Simulation summary

harmonic transition-state theory on RPBE//rev-vdW-DF2 predicts that the decomposition of surface-bound CH2CHCC to surface-bound CHCHCC and hydrogen adatom on Rh(100) has a log10 k_fwd (s⁻¹) at 200 °C of 8.9, a log10 k_fwd (s⁻¹) at 300 °C of 9.6, a log10 k_fwd (s⁻¹) at 400 °C of 10.1 and a log10 of the site-normalized backward rate constant in s⁻¹ at unit coverages, 300 °C of 8.7.
harmonic transition-state theory on r2SCAN+rVV10//rev-vdW-DF2 gives the reaction Mo(N(CH3)2)4* + H* → Mo(N(CH3)2)3* + HN(CH3)2* on Si-terminated hexagonal MoSi2(10-11) (remark: the same calculation in rev-vdW-DF2 missed its lab check on barriers; only an estimate, as no saddle converged; further bonds break past the saddle) a lg(kf/s⁻¹) at 200 °C, site-normalised, unit coverages of 2.4, a lg(kf/s⁻¹) at 300 °C, site-normalised, unit coverages of 4.7, a lg(kf/s⁻¹) at 400 °C, site-normalised, unit coverages of 6.3 and a log10 of the site-normalized backward rate constant in s⁻¹ at unit coverages, 300 °C of -7.9.
harmonic transition-state theory on RPBE//rev-vdW-DF2 predicts that the reaction Ir(C2H4)2(acac)* → Ir(C2H4)(acac)* + C2H4* on Ir(111) precovered with 5.0 C2H5 per nm² (1.61 nm² cell, acac: acetylacetonate) (remark: DFT didn't follow the whole path; may be too fast, as any rise to the separated fragments isn't counted; the reactant is unbound in this method, so this means little) has a log10 k_fwd (s⁻¹) at 200 °C of -26.1, a log10 k_fwd (s⁻¹) at 300 °C of -19.2 and a log10 k_fwd (s⁻¹) at 400 °C of -14.2.
harmonic transition-state theory on r2SCAN+rVV10//rev-vdW-DF2 predicts that the reaction Al(N(CH3)2)2Br* → Al(N(CH3)2)Br* + N(CH3)2* on Al-terminated D023-ZrAl3(110) (remark: the same calculation in rev-vdW-DF2 missed its lab check on barriers) has a log10 k_fwd (s⁻¹) at 200 °C of 5.8, a log10 k_fwd (s⁻¹) at 300 °C of 7.2, a log10 k_fwd (s⁻¹) at 400 °C of 8.1, a log10 of the site-normalized backward rate constant in s⁻¹ at unit coverages, 300 °C of 3.4 and a log10 of the reaction probability per gas-surface collision at 300 °C of 0.0.
harmonic transition-state theory on r2SCAN+rVV10//rev-vdW-DF2 gives the reaction Al(CH3)3* + CuCl* → Al(CH3)3Cl* + Cu* on Al/Cu-terminated η2-CuAl(001) (axes b < c < a) (remark: the same calculation in rev-vdW-DF2 missed its lab check on barriers; only an estimate, as no saddle converged; further bonds break past the saddle) a lg(kf/s⁻¹) at 200 °C, site-normalised, unit coverages of 1.9, a lg(kf/s⁻¹) at 300 °C, site-normalised, unit coverages of 3.9, a lg(kf/s⁻¹) at 400 °C, site-normalised, unit coverages of 5.3 and a log10 of the site-normalized backward rate constant in s⁻¹ at unit coverages, 300 °C of 10.1.
harmonic transition-state theory on rev-vdW-DF2 gives the reaction MoCp(CO)2(NO)* → MoCp(CO)2* + NO* on Mo(321) precovered with 10.8 H per nm² (1.67 nm² cell) (remark: this method missed its lab check on clean surfaces' barriers; an adsorbed state may be short-lived; a lower path, on which other bonds change too, may exist; may be too fast, as any rise to the separated fragments isn't counted) a log10 k_fwd (s⁻¹) at 200 °C of 4.1, a log10 k_fwd (s⁻¹) at 300 °C of 5.7 and a log10 k_fwd (s⁻¹) at 400 °C of 6.8.
harmonic transition-state theory on rev-vdW-DF2 predicts that the reaction CH3CH2OH* → CH3CH2O* + H* on Ru(0001) precovered with 1.3 dmbd per nm² (1.59 nm² cell, dmbd: 2,3-dimethylbutadiene) (remark: this method missed its lab check on clean surfaces' barriers) has a log10 k_fwd (s⁻¹) at 200 °C of 7.8, a log10 k_fwd (s⁻¹) at 300 °C of 8.7, a log10 k_fwd (s⁻¹) at 400 °C of 9.3 and a log10 of the site-normalized backward rate constant in s⁻¹ at unit coverages, 300 °C of 2.2.
harmonic transition-state theory on optB88-vdW//rev-vdW-DF2 predicts that the reaction Cu(P(CH3)3)(Cp)* → Cu(cyclo[CCHCHCHCH])(P(CH3)3)* + H* on Al-terminated θ-CuAl2(001) precovered with 16.4 H per nm² (1.83 nm² cell) (remark: the same calculation in rev-vdW-DF2 missed its lab check on clean surfaces' barriers; the surface itself rearranges; the layer rearranges into a higher form than its reference, and a lower one may exist; may include a further rebuilding of the surface; may be too fast, as any rise to the separated fragments isn't counted) has a log10 k_fwd (s⁻¹) at 200 °C of -1.8, a log10 k_fwd (s⁻¹) at 300 °C of 0.9, a log10 k_fwd (s⁻¹) at 400 °C of 2.9 and a log₁₀ of the reaction probability per gas-surface collision at 300 °C, without blocking by the layer of -10.4.
harmonic transition-state theory on RPBE//rev-vdW-DF2 gives MoO2Br* → MoO2* + Br* on the Si-terminated Mo5Si3(110) surface (remark: no saddle, and the path may rise further) a log10 k_fwd (s⁻¹) at 200 °C of 12.6, a log10 k_fwd (s⁻¹) at 300 °C of 12.7, a log10 k_fwd (s⁻¹) at 400 °C of 12.7 and a log10 of the site-normalized backward rate constant in s⁻¹ at unit coverages, 300 °C of 9.4.
harmonic transition-state theory on optB88-vdW//rev-vdW-DF2 predicts that the decomposition of adsorbed SiCl3 to adsorbed SiCl2 and adsorbed Cl on silicon-terminated HfSi(210) (indexed with b < c < a) (remark: the same calculation in rev-vdW-DF2 missed its lab check on barriers) has a log10 k_fwd (s⁻¹) at 200 °C of 12.1, a log10 k_fwd (s⁻¹) at 300 °C of 12.2, a log10 k_fwd (s⁻¹) at 400 °C of 12.3 and a log10 of the site-normalized backward rate constant in s⁻¹ at unit coverages, 300 °C of 8.7.
harmonic transition-state theory on r2SCAN+rVV10//rev-vdW-DF2 gives the surface reaction NiCl* + H* → Ni* + HCl* on the Al-terminated Ni2Al3(10-11) surface (remark: the same calculation in rev-vdW-DF2 missed its lab check on barriers; the path's real top is probably higher; only an estimate, as no saddle converged) a lg(kf/s⁻¹) at 200 °C, site-normalised, unit coverages of -14.5, a lg(kf/s⁻¹) at 300 °C, site-normalised, unit coverages of -9.5, a lg(kf/s⁻¹) at 400 °C, site-normalised, unit coverages of -5.9 and a log10 of the site-normalized backward rate constant in s⁻¹ at unit coverages, 300 °C of 12.6.
harmonic transition-state theory on RPBE//rev-vdW-DF2 predicts that the reaction Ni(iPr-amd)2* + H* → Ni(iPr-amd)* + HiPr-amd* on Ni/Si-terminated NiSi(111) precovered with 2.6 H per nm² (1.54 nm² cell, HiPr-amd: N,N'-diisopropylacetamidine, iPr-amd: N,N'-diisopropylacetamidinate) (remark: the layer rearranges into a higher form than its reference, and a lower one may exist; a lower path may have been missed; may be too fast, as any rise to the separated fragments isn't counted) has a lg(kf/s⁻¹) at 200 °C, site-normalised, unit coverages of 6.1, a lg(kf/s⁻¹) at 300 °C, site-normalised, unit coverages of 7.3 and a lg(kf/s⁻¹) at 400 °C, site-normalised, unit coverages of 8.1.